DFT results

DFT-r2SCAN predicts that SrGaS3 [Pbca, No. 61] has a cell volume per atom of 23.5 Å3/atom. DFT-r2SCAN gives AgGa2ZrO6 [P21/m] a cell volume per atom of 11.8 Å3/atom. PBE0 gives ordered Rb0.5Li0.5Cl [P3121, No. 152] a cell volume per atom of 29.8 Å3/atom. r2SCAN+rVV10 gives Sr3PbTe4 [Pm-3m, No. 221] a cell volume per atom of 36.5 Å3/atom. r2SCAN+rVV10 predicts that Mg2Fe2Se5 [C2/m] has a cell volume per atom of 23.1 Å3/atom. r2SCAN+rVV10 predicts that Ni11IrTa6Te12 [Cm, No. 8] has a cell volume per atom of 19.9 Å3/atom. DFT-r2SCAN gives V3Mn4Ga [Im-3m, No. 229] a cell volume per atom of 13.5 Å3/atom. r2SCAN+U predicts that BaGe2VO6 [C2/c, No. 15] has a cell volume per atom of 13.6 Å3/atom. r2SCAN+U predicts that DyV2O4 [I41md] has a cell volume per atom of 12.2 Å3/atom. DFT-r2SCAN gives Y8Si [P-62m, No. 189] a cell volume per atom of 31.0 Å3/atom. DFT-r2SCAN predicts that NbMn3Os2 [C2/m, No. 12] has a cell volume per atom of 14.6 Å3/atom. DFT-r2SCAN gives Ba2RuO6 [C2/m, No. 12] a cell volume per atom of 15.1 Å3/atom.